DFT results

formula, space group, system, theory, remark, result, experimental value
Ti3GeO8, Cmmm, -, r²SCANh, -, net moment 0.0 μB per atom, -
SrIrAs2, Cmcm, (111) surface, r2SCAN meta-GGA, -, surface energy 0.7 J/m², -
BiCa2F, P2_1/c, -, a fit to the RPA's screening (on r²SCAN's bands), -, inverse range of the screening 1.14 Å⁻¹, -
BaPdIn6, P4/mmm, (100) surface, r2SCAN meta-GGA, -, surface energy 0.7 J/m², -
olivine-type Ca2GeO4, -, temperature: 300, Boltzmann equation in the hybrid HSE06, -, "mean lattice thermal conductivity at 300 K by the Boltzmann equation in HSE06 6.40 W/(m K); lattice thermal conductivity in its worst direction at 300 K by the Boltzmann equation in HSE06 4.67 W/(m K); ratio of the best direction's lattice thermal conductivity to the worst's at 300 K by the Boltzmann equation in HSE06 1.60; mean width of the phonons, as a share of their frequency, at 300 K by the Boltzmann equation in HSE06 1.70 %; share of the lattice thermal conductivity that is tunnelling between modes at 300 K by the Boltzmann equation in HSE06 6.00 %", "Ca2GeO4 (cunyite, Pnma): thermal conductivity = 0.03 W/(cm K) (298 K, Cr4+-doped laser crystal)"
Al3AsSe3, Cm, -, r2SCAN meta-GGA, -, shear modulus 28 GPa; Young's modulus 69 GPa, -
Os3Mo, P6_3/mmc, -, r2SCAN meta-GGA, -, volume 14 Å³ per atom, -
Cr8O21 (001), P1, -, r2SCAN meta-GGA, may be polar, surface energy 0.3 J/m², -
aragonite-type SrCO3, -, -, phonons at Γ and the response to a field (r²SCAN), -, "static permittivity, as AMSET was given it 7.1; polar phonon's effective energy 42 meV", -
ZrSi2O6, C2/c, "wavelength: 248, thickness: 2000, diameter: 50, bias: 3, gap: HSE06, bands: semilocal, hole mobility: 70", "HSE06, with r²SCAN's spin-orbit correction", with an input set by hand, computed band gap in the photodiode 6.79 eV, -
KGe3As3, Pnma, temperature: 300, DFT (PBEsol), -, lattice thermal conductivity in its best direction at 300 K by the Boltzmann equation in PBEsol 3.72 W/(m K); mean lattice thermal conductivity with one isotope of each element at 300 K by the Boltzmann equation in PBEsol 1.73 W/(m K); share of the heat-carrying phonons' scattering that is by four-phonon collisions at 300 K by the Boltzmann equation in PBEsol 12.4 %; free path beyond which half of the heat is carried at 300 K by the Boltzmann equation in PBEsol 16.5 nm; lattice thermal conductivity along a at 300 K by the Boltzmann equation in PBEsol 1.00 W/(m K); lattice thermal conductivity along b at 300 K by the Boltzmann equation in PBEsol 3.72 W/(m K), -
Ga5Mn2Hf, I4/mmm, -, r2SCAN meta-GGA, -, bulk modulus 99 GPa, -
Tm2GeTe, R-3m, -, r²SCAN+rVV10, "without scattering by electrons; metallic, and in good metals electrons carry most of the heat; the lattice part leaves out scattering by electrons, so may be too high", lattice thermal conductivity along a at 300 K by the Boltzmann equation in r2SCAN 13.99 W/(m K); lattice thermal conductivity along b at 300 K by the Boltzmann equation in r2SCAN 13.99 W/(m K); lattice thermal conductivity along c at 300 K by the Boltzmann equation in r2SCAN 12.17 W/(m K); mean lattice thermal conductivity with one isotope of each element at 300 K by the Boltzmann equation in r2SCAN 13.67 W/(m K); lattice thermal conductivity in its best direction at 300 K by the Boltzmann equation in r2SCAN 13.99 W/(m K), -
GaInCuAgTe4, I-4, -, phonons at Γ and the response to a field (r²SCAN+rVV10), -, "static permittivity, as AMSET was given it 13.0; polar phonon's effective energy 21 meV", -
wolframite-type TaScO4, P2/c, -, "G0W0 from r²SCAN, with spin-orbit coupling where it matters, averaged at 300 K, over all directions", -, mean electron mass by G0W0 2.28 mₑ, -
tetragonal BaTiO3, P4mm, -, r²SCAN+rVV10, -, energy of formation -3.5 eV per atom, formation enthalpy = -1659.8 kJ/mol (298 K)